Crystal  Symmetry  Case  Theory  Result
Hf3 Lu2 N6  #12  -  r2SCAN meta-GGA  density 11.02 g/cm³; energy above competing phases 22 meV/atom; cohesive energy 7.06 eV/atom
Na1 O12 Sr5 Zn6  #31  (111) surface  r2SCAN meta-GGA  surface energy 1.03 J/m2